{"formula": "AlPt6Ba2P", "sg": "R-3m, #166", "xc": "r2SCAN", "average volume of barium atoms by Bader partitioning [Å3]": 25.0, "average volume of platinum atoms by Bader partitioning [Å3]": 23.6, "average volume of aluminum atoms by Bader partitioning [Å3]": 6.0, "average volume of phosphorus atoms by Bader partitioning [Å3]": 13.5}
{"formula": "YNi9Cu2", "sg": "P4/mbm", "xc": "r2SCAN", "average volume of yttrium atoms by Bader partitioning [Å3]": 14.0, "average volume of nickel atoms by Bader partitioning [Å3]": 11.9, "average volume of copper atoms by Bader partitioning [Å3]": 12.4}
{"formula": "AlAu2MgSr", "sg": "I-4m2, #119", "xc": "r2SCAN", "average volume of strontium atoms by Bader partitioning [Å3]": 19.5, "average volume of magnesium atoms by Bader partitioning [Å3]": 6.6, "average volume of gold atoms by Bader partitioning [Å3]": 36.8, "average volume of aluminum atoms by Bader partitioning [Å3]": 12.6}
{"formula": "La2Y3Au4", "sg": "P21/c", "xc": "r2SCAN", "average volume of lanthanum atoms by Bader partitioning [Å3]": 25.5, "average volume of yttrium atoms by Bader partitioning [Å3]": 16.6, "average volume of gold atoms by Bader partitioning [Å3]": 34.7}
{"formula": "C26H30O19", "sg": "C2", "xc": "r2SCAN+rVV10", "average volume of carbon atoms by Bader partitioning [Å3]": 7.4, "average volume of hydrogen atoms by Bader partitioning [Å3]": 4.1, "average volume of oxygen atoms by Bader partitioning [Å3]": 15.8}
{"formula": "GdRu2Ge2", "sg": "I4/mmm", "xc": "r2SCAN", "average volume of gadolinium atoms by Bader partitioning [Å3]": 17.5, "average volume of ruthenium atoms by Bader partitioning [Å3]": 18.9, "average volume of germanium atoms by Bader partitioning [Å3]": 16.8}
{"formula": "FeNiAs", "sg": "Pm", "xc": "r2SCAN", "average volume of iron atoms by Bader partitioning [Å3]": 11.0, "average volume of nickel atoms by Bader partitioning [Å3]": 11.2, "average volume of arsenic atoms by Bader partitioning [Å3]": 16.3}
{"formula": "Bi2NiTcO6", "sg": "P21/c", "xc": "r2SCAN+U", "average volume of bismuth atoms by Bader partitioning [Å3]": 16.4, "average volume of nickel atoms by Bader partitioning [Å3]": 8.9, "average volume of technetium atoms by Bader partitioning [Å3]": 10.4, "average volume of oxygen atoms by Bader partitioning [Å3]": 11.8}